Calculated properties

Calculations on CrRhIr2 in Ama2, No. 40 with DFT-r2SCAN yield a Cr 3d orbital occupancy per atom of 5.0, a mean energy of the filled chromium 3d states measured from the Fermi level of -2.54 eV, a Rh 4d orbital occupancy per atom of 8.2, a mean energy of the filled rhodium 4d states measured from the Fermi level of -3.37 eV, an Ir 5d orbital occupancy per atom of 7.8 and a mean energy of the filled iridium 5d states measured from the Fermi level of -3.84 eV.